Computed values

Crystal & Space group & System & Method & Mean C–C distance (defect C to 3 neighbours) [Å] \\
\hline
4H-SiC & P63mc & Al on Si's site next to C on Si's site, 4H polytype, charge -1, C1 symmetry & PBEsol at r²SCAN's lattice & 1.645 \\